First-principles data

Ge-site Sb (Sb(Ge)) in trigonal GeSi4C [P3m1] (1 in 4) was studied in optB88-vdW, where its density of states within about 0.4 eV of the Fermi energy equals 0.125 states/eV per atom.
A neutral vacancy on the C sublattice (V(C)) (site 2 of 3) in rhombohedral TiHf3C3N [R3m] (32-atom cell) was studied in DFT (LDA), where its density of states within about 0.4 eV of the Fermi energy equals 0.229 states/eV per atom.
Within DFT-PBEsol, cubic NiSe2 [Pa-3] is found to have a density of states within about 0.4 eV of the Fermi energy of 0.589 states/eV per atom.
A15 Mo3Os [Pm-3n] was studied in DFT-PBEsol, where its density of states within about 0.4 eV of the Fermi energy equals 0.956 states/eV per atom.
Within DFT-r2SCAN, O substituting for N (site 2 of 5) in Zr8C3N5 [Cm] (10% O) is found to have a density of states within about 0.4 eV of the Fermi energy of 0.258 states/eV per atom.
Within PW91, tetragonal ordered Hf0.2Zr0.8N [I4/m] is found to have a density of states within about 0.4 eV of the Fermi energy of 0.321 states/eV per atom.
Ti4NbN5 [R-3m] was studied in revPBE, where its density of states within about 0.4 eV of the Fermi energy equals 0.444 states/eV per atom.
Within SCAN, Pd-site Pt (Pt(Pd)) in cubic PdCd3 [Pm-3m] (1 in 8) is found to have a density of states within about 0.4 eV of the Fermi energy of 0.307 states/eV per atom.
Within SCAN, ThAs [Fm-3m] is found to have a density of states within about 0.4 eV of the Fermi energy of 0.548 states/eV per atom.
hcp Mg was studied in DFT-PBE, where its density of states within about 0.4 eV of the Fermi energy equals 0.399 states/eV per atom, its directionally averaged bare plasma frequency equals 7.746 eV, its bare in-plane plasma frequency ωp,ab equals 7.574 eV, its c-axis unscreened plasma energy equals 8.078 eV, its orientation-averaged ρλ product equals 9.424 10⁻¹⁶ Ω m² and its ρλ figure of merit for basal-plane transport equals 9.716 10⁻¹⁶ Ω m².
rhombohedral LiAc4HgGe2 [R-3m] was studied in DFT-PBEsol, where its density of states within about 0.4 eV of the Fermi energy equals 0.847 states/eV per atom.
Within DFT (LDA), monoclinic Zr3NbMo2N6 [Cm] is found to have a density of states within about 0.4 eV of the Fermi energy of 0.270 states/eV per atom.
Within DFT-PBE, Ti substituting for Nb in δ′-NbN [P63/mmc] (5.56% Ti) is found to have a density of states within about 0.4 eV of the Fermi energy of 0.245 states/eV per atom.
Within RPBE, Bi substituting for Sn (site 1 of 2) in Au3Ag3Sn2 [P-6m2] (16.7% Bi) (remark: doubtful) is found to have a density of states within about 0.4 eV of the Fermi energy of 0.310 states/eV per atom.
A neutral vacancy on the H sublattice (V(H)) in cubic LuH2 (24-atom cell) was studied in DFT-PBEsol, where its density of states within about 0.4 eV of the Fermi energy equals 0.231 states/eV per atom.
Ta-site Nb (Nb(Ta)) in hexagonal TaWS4 [P-6m2] (under +1% of biaxial strain in the (0001) plane, 1 in 4) was studied in PBE+D3(BJ), where its density of states within about 0.4 eV of the Fermi energy equals 0.334 states/eV per atom.
Within DFT-PBE, O-site N (N(O)) in cubic Sr2MgReO6 [Fm-3m] (1 in 24) (remark: doubtful) is found to have a density of states within about 0.4 eV of the Fermi energy of 0.280 states/eV per atom and a spin polarization near EF of 50.89 %.
Within GFN1-xTB (tight binding), trigonal TiPtSe4 [P-3m1] (remark: doubtful: it relaxed to a cell whose proportions differ from the given one's by over 8%) is found to have a density of states within about 0.4 eV of the Fermi energy of 0.909 states/eV per atom.
A neutral Ta-on-Hf antisite in HfTa2Si6 [C222] (36-atom cell) was studied in DFT-PBEsol, where its density of states within about 0.4 eV of the Fermi energy equals 0.265 states/eV per atom.
Within DFT (LDA), a neutral vacancy on the N sublattice (V(N)) (next to 3 Ta and 3 W) in trigonal TaWMoN3 [P3m1] (24-atom cell) is found to have a density of states within about 0.4 eV of the Fermi energy of 0.440 states/eV per atom.
A neutral Al vacancy in Ru3RhAl4 [Im-3m] (32-atom cell) was studied in vdW-DF-cx, where its density of states within about 0.4 eV of the Fermi energy equals 0.740 states/eV per atom.
monoclinic Hf3ZrTeS4Se3 [Cm] was studied in PBE+D3(BJ) (remark: doubtful), where its density of states within about 0.4 eV of the Fermi energy equals 0.120 states/eV per atom.
dhcp Al was studied in DFT (LDA) (remark: doubtful), where its density of states within about 0.4 eV of the Fermi energy equals 0.458 states/eV per atom.
P-site Se (Se(P)) in tetragonal Li2GaPTe [P4/mmm] (1 in 5) was studied in DFT-PBEsol, where its density of states within about 0.4 eV of the Fermi energy equals 0.227 states/eV per atom.